Calculated properties

compound  space group  case  method  remark  min. optical phonon freq. at Γ (imag. as negative) [cm^-1]
hexagonal ordered Mg0.5Zn0.5Se  P-6m2, No. 187  uniaxial strain ε = +2% along [0001]  PET-MAD-S 1.6+D3(BJ) (machine-learned potential)  -  -116.4
rhombohedral AlBi2O6Ti  R3, No. 146  -  PBEsol  -  72.22
rhombohedral CoGaInO6Sc  R3, No. 146  -  PET-OMat-S (machine-learned potential)  -  144.7
cubic PbPd7  Fm-3m, No. 225  -  LDA  -  80.63
tetragonal FeNb8  I4/mmm, No. 139  -  PET-OMat-S (machine-learned potential)  -  99.71
hexagonal InMn2N  P6_3/mmc, No. 194  -  SevenNet-0 (machine-learned potential)  not the ground state  -261.2
thortveitite-type manganese(II) pyrovanadate  -  ε_biax = -2.4% in the (001) plane, all other strains zero  GAM  -  46.58
cubic AlCu2Y  Fm-3m, No. 225  -  PBEsol  -  110.5
tetragonal CdCu2I4  I-42m, No. 121  -  MACE-MPA-0+D3(BJ) (machine-learned potential)  -  40.03
trigonal AsBrTe  P3m1, No. 156  -  rev-vdW-DF2  -  78.02
trigonal Ge2Nb3Sn2Ti  P3m1, No. 156  -  PBEsol  -  90.12
Ti2MnIr2PdIn2  P-4m2  -  PET-OMat-S (machine-learned potential)  -  80.10
ScAuSn  Pnma  -  PET-MAD-S 1.6 (machine-learned potential)  -  34.13
orthorhombic Hg2MgTe6Zn3  Pmm2, No. 25  -  PBEsol  -  20.55
C30H10F6N2O4S2  P21/c  at 2 GPa  rVV10  -  44.22
tetragonal Al4Ba  I4/mmm, No. 139  ε_biax = +1.5% in the (001) plane, all other strains zero  r²SCAN  -  64.44
cubic ordered Sr0.25Ca0.75Po  Pm-3m, No. 221  -  PBEsol  -  38.04
orthorhombic La4PdPtZn2  Pmm2, No. 25  -  PET-OMat-S (machine-learned potential)  -  24.34
tetragonal CuPt2Ta  P4/mmm, No. 123  -  PET-OMat-S (machine-learned potential)  -  85.56
hexagonal PoZr  P6_3/mmc, No. 194  +1.5% [1-100] uniaxial strain, lateral dimensions fixed  HSE06  -  93.62
tetragonal Fe3RuTa4  P4/mmm, No. 123  -  PET-OMat-S (machine-learned potential)  -  94.89
monoclinic CNPt4Zr4  C2/m, No. 12  -  PBEsol  -  -292.0
orthorhombic C7H13Cl2N  P2_12_12_1, No. 19  at 2 GPa  PET-OMAD-S+D3(BJ) (machine-learned potential)  -  24.02
tetragonal Cu5Pt3  I-4m2, No. 119  -  EAM (force field)  -  87.19
tetragonal Au2Nb2V  I4/mmm, No. 139  -  PET-MAD-S 1.6 (machine-learned potential)  -  86.75
orthorhombic Hf4N6NbW  Amm2, No. 38  -  PBEsol  -  125.4
monoclinic Al7Co2Cu2  C2/m, No. 12  -  MACE-MPA-0 (machine-learned potential)  -  96.28
C7H7IN2O  P-1  -  rVV10  -  31.37
hexagonal SeSi2Sn4Te  P-6m2, No. 187  -  PET-MAD-S 1.6 (machine-learned potential)  -  -37.05
tetragonal Rh3W  I4/mmm, No. 139  -  HSE06  -  89.27
triclinic C16H20Te2  P-1, No. 2  -  HSE06+D3(BJ)  -  32.75
rhombohedral Te4V3  R-3, No. 148  -  PET-OMat-S (machine-learned potential)  -  52.98